## zinc-blende BN, complex of C replacing N and a N-site vacancy, charge -1, spin 1/2, about Cs symmetry, nucleus: B with 3 N at 1.53 to 1.64 Å, 2.62 Å from the atom with the most spin, mean of 2 alike
HSE results
remark: in a test radical the isotropic part was over 25% off the all-electron value
isotropic hyperfine parameter a for ¹¹B: 109 MHz
¹¹B anisotropic hyperfine constant b (A∥ = a + 2b): 12.1 MHz